formula & space group & case & theory & remark & result \\
\hline
Lu-substituted wurtzite Al0.75Sc0.25N (12.5% cation-site substitution) & - & no applied stress, one SQS realization with cell contents Al30Sc12Lu6N48 & r2SCAN meta-GGA & the same calculation in r2SCAN+rVV10 missed its lab check & electromechanical coupling kt² 20.9 % \\
bixbyite-type In2O3(111) with 3.4 HCl per nm² adsorbed on the clean surface & - & removal of one surface atom as H2O(g), 1.78 nm² surface cell & RPBE//r²SCAN+rVV10 & not checked against measurements; an upper bound & removal energy (at the easiest site found, with any ligands taken from the surface) 0.20 eV \\
pair of neutral Na and Ca atoms in vacuum & - & most stable electronic state found, E = 0 for the dissociated atoms & scalar-relativistic CCSD(T) & not checked against measurements & interaction energy (0.9 Å apart) 88.55 eV; interaction energy (1 Å apart) 63.22 eV; interaction energy (1.1 Å apart) 44.87 eV; interaction energy (1.2 Å apart) 31.50 eV; interaction energy (1.3 Å apart) 22.09 eV; interaction energy (1.4 Å apart) 15.69 eV \\
H/GaN(0001) & - & reaction Ga(CH3)3(g) + H* → Ga(CH3)2* + CH4(g) (exchange with a surface group; the molecule's C atom bonds to the surface group's H atom, and the rest of the molecule stays on the surface) at a surface Ga atom, θ_H = 0.75 ML, cell area 1.05 nm² & transition-state theory on r²SCAN+rVV10 & not checked against measurements; other bonds change too & log10 of the rate of crossing the barrier in s⁻¹ (from the gas at 1 Torr, per free site, 700 °C) -5.3; log10 of the rate of crossing the barrier in s⁻¹ (from the gas at 1 Torr, per free site, 900 °C) -4.4; log10 of the rate of crossing the barrier in s⁻¹ (from the gas at 1 Torr, per free site, 1100 °C) -3.6 \\
gaseous GeCl2(OMe) & - & name: dichloro(methoxo)germanium & ωB97M-V//ωB97X-D3(BJ) & - & Cl 3p share of the extra electron's orbital in the relaxed anion 36 %; Ge 4s share of the extra electron's orbital in the relaxed anion 28 %; Ge 4p share of the extra electron's orbital in the relaxed anion 26 %; O 2p share of the extra electron's orbital in the relaxed anion 4 %; root-mean-square radius of the extra electron's orbital in the relaxed anion 2.0 Å \\
4-atom molybdenum nucleus on the clean MgO(100) surface & - & most stable three-dimensional or standing geometry & r²SCAN+rVV10 & the heaped form may be barely stable, or a saddle & shortest Mo-Mo distance within the cluster 2.06 Å; shortest distance to a surface O atom 2.15 Å; net Bader charge on the cluster -0.12 e; net Hirshfeld spin moment on the cluster 1.8 μB; adhesion energy against the free cluster frozen in this shape (positive if bound) 2.93 eV \\
pair of neutral Si and Au atoms in vacuum & - & most stable electronic state found, E = 0 for the dissociated atoms & scalar-relativistic PBE0 & not checked against measurements & interaction energy (1.2 Å apart) 48.85 eV; interaction energy (1.3 Å apart) 29.96 eV; interaction energy (1.4 Å apart) 17.88 eV; interaction energy (1.5 Å apart) 10.05 eV; interaction energy (1.6 Å apart) 4.956 eV; interaction energy (1.8 Å apart) -0.436 eV \\
O_i defect in amorphous Ga-Zn oxide, cation ratio Ga:Zn = 1:5 & - & at a site where it rests at charge 0 as a peroxide ion, with O bonded to Ga at 1.93 Å, Zn at 2.03 Å, Zn at 2.18 Å, and O bonded to Zn at 2.07 Å, Ga at 2.25 Å & HSE06 hybrid DFT & a learned potential made the glass; not checked against measurements, and a related check on crystals missed; a single hole may be bound too weakly; one site in one model & effective correlation energy U -0.23 eV \\
gas-phase dissociative ionization e⁻ + SnH3(vinyl) → SnH2(vinyl) + H⁺ + 2 e⁻ & - & - & B2GP-PLYP-D3(BJ)//ωB97X-D3(BJ) & not checked against measurements & thermochemical threshold energy at 0 K 16.69 eV \\
amorphous Ga-Zn-O with Ga:Zn = 2:1 & - & O atom (bonded to 1 Ga and 2 Zn; 3.40 Å from the defect) at an O vacancy holding one H (charge -1; as H on metal; the missing O was bonded to 3 Ga; nearest metals Ga at 1.4 Å, Ga at 1.6 Å, Ga at 2.2 Å, Ga at 3.4 Å and Zn at 3.4 Å) & HSE06 on r²SCAN geometries & such values missed their lab check; a learned potential made the glass; metals trap two of the electrons, and in HSE06 such forms are almost never as stable as charge +1 & quadrupole coupling C_Q of ¹⁷O -4.04 MHz \\
gaseous SeI4 & - & name: selenium tetraiodide & ωB97M-V without VV10//ωB97X-D3(BJ) & not checked against measurements & mean static electronic polarizability 30.7 Å³ \\
w-Zn0.833Be0.167O with a 180° domain wall on (10-10) & - & zigzag inversion domain boundary (IDB*), single random configuration of 216 sites & r²SCAN+rVV10 & not checked against measurements & wall energy 187 mJ/m²; mean barrier for the wall to move one step, held flat 283 mJ/m² \\
reaction WCp2* + O* → W(cyclo[CCHCHCHCH])(Cp)* + OH* on W(110) & - & - & optB88-vdW//rev-vdW-DF2 & this method puts whole depositions too far uphill & reaction energy (each species adsorbed separately) 0.48 eV \\
bare NiSi (010) substrate (Pnma axes, b < a, c) & - & C atom (in C3H5O; bonded to 2 H and 2 C) of reacted EtCOOH (split into C3H5O (on Ni and Si) and OH (on Si)), surface concentration Γ = 0.89 nm⁻² & r²SCAN ΔSCF on r²SCAN+rVV10 geometries & its lab check passed, but had no case like this; the thin slab distorts; the surface is metastable, as it has a lower form; other products may be lower & core-level C 1s binding energy (from the Fermi level, calibrated to one measured line) 284.32 eV \\
layered hexagonal (held flat) AlN with Nd on 25% of the cation sites & - & stress-free, one quasi-random Al36Nd12N48 cell & HSE06 on r²SCAN+rVV10 geometries & this method missed its lab check; 4f levels left out & calculated band gap (counting any defect levels) 2.4 eV \\
amorphous In-Zn oxide (In:Zn = 1:3) & - & Zn atom (bonded to 4 O; 3.61 Å from the defect) at an O vacancy (charge 0; the missing O was bonded to 1 In and 3 Zn; nearest metals Zn at 1.4 Å, Zn at 1.8 Å, In at 2.0 Å, Zn at 2.5 Å and Zn at 3.1 Å) & r2SCAN meta-GGA & not checked against measurements; a learned potential made the glass; the structure isn't a minimum in HSE06; with the core hole its sign may differ & initial-state Zn 1s binding-energy shift (relative to its element's mean in the defect-free film) 0.06 eV; initial-state Zn 1s binding-energy shift (relative to the same atom without the defect) 0.30 eV \\
gaseous POF2 & - & name: difluorooxophosphorus & binary-encounter-Bethe (BEB) theory on Hartree-Fock orbitals with an ωB97M-V threshold & not checked against measurements & total electron-impact ionization cross section at 12 eV 0.0234 Å²; total electron-impact ionization cross section at 15 eV 0.172 Å²; total electron-impact ionization cross section at 20 eV 0.762 Å²; total electron-impact ionization cross section at 30 eV 2.38 Å²; total electron-impact ionization cross section at 50 eV 4.26 Å²; total electron-impact ionization cross section at 70 eV 5.05 Å² \\
amorphous Si3N4 with surface densities of 4.3 NH2 and 4.3 NH per nm² & - & reaction C6H5S* + H2 → PhSH + H* at a full inhibitor layer of benzenethiol (bound by PhSH + NH2* → C6H5S* + NH3; 3.4 per nm²), 1.16 nm² supercell & ωB97M-V//r²SCAN+rVV10 & r2SCAN+rVV10 missed its lab check on layers' densities and losses; its edge-sharing tetrahedra may be unusually reactive; one patch of a glass that a learned potential made; the slab has a lower form & activation barrier (from the adsorbed state) 2.50 eV; transition-state energy (relative to the separated reactants) 2.42 eV; reaction energy (from the separated reactants to the adsorbed products) 0.27 eV; reaction energy (from the separated reactants to the separated products) 1.15 eV; desorption energy of the gaseous product 0.89 eV \\
InNi2Sc & Fm-3m & - & RPBE & not checked against measurements & Fermi surface area summed over both spins 32.2 Å⁻²; mean Fermi velocity 5.10 ×10⁵ m/s; density of states at the Fermi level 0.640 states/(eV atom) \\
gas-phase dissociative ionization e⁻ + Ta(tBu)F4 → Ta(tBu)F3 + F⁺ + 2 e⁻ & - & - & B2GP-PLYP-D3(BJ)//ωB97X-D3(BJ) & not checked against measurements & thermochemical threshold energy at 0 K 23.50 eV \\
interstitial H in amorphous In-Zn oxide (In:Zn = 1:1) & - & 162-atom sample no. 5 & HISS + transition-state theory with r²SCAN prefactors & a learned potential made the glass; the activation energy is too high, to judge by measurements & activation energy of the defect's diffusivity (charge +1, 100 to 400 °C) 1.28 eV; log10 of the diffusivity's Arrhenius prefactor in cm²/s (charge +1, 100 to 400 °C) -1.0 \\
the gas-phase abstraction RhCl3 + H → RhCl2 + HCl & - & - & PW6B95-D3(BJ)//ωB97X-D3(BJ) & the same calculation in ωB97M-V missed its lab check on transition metals' reaction enthalpies; a ground state's spin is unsure & reaction enthalpy at 298 K -231.1 kJ/mol \\
an isolated pair of neutral Li and Rh atoms & - & lowest electronic state found, spin-unrestricted & scalar-relativistic CCSD(T) & unlike r2SCAN's & net number of unpaired spins (1.5 Å apart) 0.00 \\
4H-silicon carbide & - & nearest-neighbor B(Si)–F(C) pair, 4H polytype, 0 charge state, at the C site with 4 Si neighbors at 1.89 Å and the Si site with 4 C neighbors at 1.89–1.90 Å & r2SCAN meta-GGA & - & Bader charge of Si (one atom 5.5 Å from the defect's centre) 2.72 e \\
perovskite-type BaZrO3 & - & (110)-oriented film under 0% biaxial strain, space group P-1, pseudocubic setting with a ≤ b & DFT (PBEsol) & not checked against measurements; its symmetry isn't settled & lattice constant a 4.170 Å; lattice constant b 4.189 Å; lattice constant c 4.178 Å; volume per formula unit 72.98 Å³; mean bond angle at the anions that join octahedra 172.7 degrees \\
one nickel atom on an unsupported 1H-phase WS2 monolayer with one sulfur vacancy on the upper side & - & - & rev-vdW-DF2 on r²SCAN+rVV10 geometries & not checked against measurements & barrier to pass through the sheet from where it lands (from above) 4.80 eV; barrier to pass through the sheet from where it lands (from below) 3.54 eV \\
single Ni adatom on Si(111), with one CH3 on each top Si atom & - & without surface reaction & rev-vdW-DF2 & the same calculation in r2SCAN+rVV10 missed its lab check; an atom lies within the surface; the program warned about an electronic state & binding energy against the free atom (positive if bound) 4.07 eV \\
Si2Cl6/cubic TaN(100) adsorption system (bare surface, distorted) & - & adsorbed as the whole molecule, 0.65 per square nanometre & rev-vdW-DF2 & the same calculation in r2SCAN+rVV10 missed its lab check; partly dissociated, with a bond stretched by over 18%; the thin slab distorts; the surface is metastable, as it has a lower form & adsorption energy (negative if bound) -4.73 eV \\
rutile TiO2 with 2 Y for Ti and 1 O vacancy in 8 formula units & - & lowest arrangement found, (001) film at -2% biaxial strain, space group C2, the ideal rutile cell's axes a ≤ b & DFT-LDA & not checked against measurements; its symmetry isn't settled & lattice constant a 4.610 Å; lattice constant b 4.610 Å; lattice constant c 3.148 Å; volume per formula unit 33.28 Å³; largest deviation of a cell angle from 90° 5.9 degrees \\
p(2×2) asymmetric-dimer reconstruction of bare Ge(100) & - & etch step (*Ge)2(*GeBr)GeBr → the surface without it + GeBr2(g) (GeBr2 leaving, with its neighbour's Br; once the site has reacted with 1 Br2), 1.28 nm² surface cell & HSE06-D3(BJ)//r²SCAN+rVV10 & r2SCAN+rVV10 missed its lab check on barriers; a lower path may exist; for the first to leave a perfect terrace; the products lie above the transition state; the saddle covers only part of the step & activation barrier 1.64 eV; overall barrier (largest rise from any state to a later one, desorption included) 4.34 eV \\
amorphous multicomponent oxide with In, Ga and Zn cations in a mole ratio of 1:3:2 & - & O atom (bonded to 2 Ga and 1 Zn; 3.95 Å from the defect) at interstitial H (charge +1; as a hydroxyl; nearest metals Ga at 2.5 Å, Zn at 2.7 Å, In at 2.8 Å, Ga at 3.4 Å and Ga at 3.4 Å) & r2SCAN meta-GGA & not checked against measurements; a learned potential made the glass; without the cell's charged background, about 0.2 eV higher per unit of positive charge; with the core hole its sign may differ & initial-state O 1s binding-energy shift (relative to its element's mean in the defect-free film) 0.23 eV; initial-state O 1s binding-energy shift (relative to the same atom without the defect) -0.01 eV \\
InGaZnO4 (IGZO) & P2/m & nearest-neighbor Si(Ga)–V(Ga) pair, Ga and Zn ordered in rows, charge -1, spin 1/2, about C1 symmetry, nucleus: O with 2 Ga at 1.89 to 2.20 Å and 2 Zn at 1.98 to 1.99 Å, 2.55 Å from the atom with the most spin & HSE06 hybrid DFT & this charge is never the stable one & principal ¹⁷O hyperfine value (smallest in size) -9.90 MHz; principal ¹⁷O hyperfine value (middle in size) -10.0 MHz; principal ¹⁷O hyperfine value (largest in size) -56.2 MHz; core-polarization part of the isotropic ¹⁷O hyperfine coupling 12.7 MHz \\